Simulation summary

According to r²SCAN+rVV10, VK3Te2Se2 in Fmm2 has an electrons per atom (filled shells, Te 5p) of 4.8, a band centre from the valence band top (filled shells, Te 5p) of -1.38 eV, an electrons per atom (filled shells, Se 4p) of 4.7 and a band centre from the valence band top (filled shells, Se 4p) of -1.93 eV.